Simulation summary

[LAK on r2SCAN geometries] non-crystalline InGaZnO4 formed by cooling at 3 kelvin per picosecond, Ga atom (bonded to 4 O; 2.94 Å from the defect) at interstitial H (charge +1; as a hydroxyl; nearest metals Zn at 2.4 Å, In at 2.6 Å, In at 2.7 Å, In at 2.8 Å and In at 2.8 Å) (remark: such values missed their lab check; a learned potential made the glass): ⁷¹Ga quadrupole coupling constant (C_Q) = -9.9 MHz